Computed values

* bcc Fe (Im-3m, cubic): r2SCAN DOS near E<sub>F</sub> (about ±0.2 eV) 0.755 states/eV per atom, average electron speed at the Fermi level 4.440 10⁵ m/s, spin polarization around the Fermi energy -67.44 %, Hill shear modulus 66.48 GPa, Hill Young's modulus E<sub>H</sub> 177.9 GPa, elastic stiffness constant C<sub>11</sub> 230.9 GPa; vs lab value: shear modulus 82 GPa (polycrystal, electrolytic), Young's modulus 210 GPa (99% Fe), C11 237 GPa (bcc, 250 K)
* PbSn<sub>2</sub>Si (P-4m2, tetragonal): PW91 calculated band-gap energy 0.00 eV